DFT results

Crystal & Symmetry & Case & Functional & Remark & Result \\
\hline
orthorhombic Sc$_{3}$HfCo$_{4}$ & Pmmm & spin polarisation off & r²SCAN & doubtful: it includes the strain energy of another functional's geometry & energy difference ΔE relative to the calculation started from ferromagnetic (FM) order 171.0 meV per Co atom \\
InAl5P3Sb3 & P3m1 & -1.6% biaxial strain in the (0001) plane & GGA-PBEsol & - & atomic volume 24.8 Å³ per atom \\
monoclinic AuAgBr$_{5}$ & C2/m & -0.8% isotropic strain within the (100) plane & r²SCAN+D3(BJ) & - & distance from Au to its farthest first-shell neighbor 2.450 Å; perpendicular strain ε$_{⊥}$ along the (100) normal 0.631 % \\
tetragonal CaCo$_{2}$Sn$_{2}$ & I4/mmm & - & r²SCAN+rVV10 & - & ΔE$_{f}$ -0.11 eV/atom \\
orthorhombic ScTiCu & Cmmm & - & GGA-PBEsol & - & N(E) within ~0.2 eV of E$_{F}$ 1.544 states/eV per atom; spin polarisation near the Fermi level -8.42 %; Hill-averaged shear modulus G$_{H}$ 41.77 GPa; isotropic Young's modulus in the Voigt–Reuss–Hill (VRH) scheme 110.0 GPa; maximum site-projected spin moment 0.097 Bohr magnetons; ν$_{H}$ 0.317 \\
HfMnSe4 & C2/m & - & r²SCAN+rVV10 & - & K$_{0}$ 33 GPa \\
tetragonal Cs$_{2}$TeCl$_{4}$I$_{2}$ & I4/m & - & GGA-PBEsol & - & hole conductivity effective mass (directional harmonic mean) 2.450 mₑ; Hill-averaged shear modulus G$_{H}$ 5.17 GPa; isotropic Young's modulus in the Voigt–Reuss–Hill (VRH) scheme 13.42 GPa; elastic tensor component C$_{11}$ 19.44 GPa; elastic tensor component C$_{12}$ 7.36 GPa \\
Al3Sb2Se & Immm & - & SG4 & - & ΔE$_{f}$ -0.16 eV/atom \\
tetragonal Ga$_{5}$SiTe$_{4}$ & I4/m & - & HSE & - & ΔE$_{f}$ -0.13 eV/atom \\
rhombohedral NiGaSn$_{2}$O$_{6}$ & R3 & - & GGA-PBEsol & - & theoretical electronic band gap 0.00 eV \\
monoclinic PdPt$_{2}$PTe & P2$_{1}$/m & - & GGA-PBEsol & - & atomic volume 17.8 Å³ per atom \\
monoclinic C$_{3}$H$_{6}$NSb & C2/c & under 4 GPa & rVV10 & - & theoretical electronic band gap 3.12 eV \\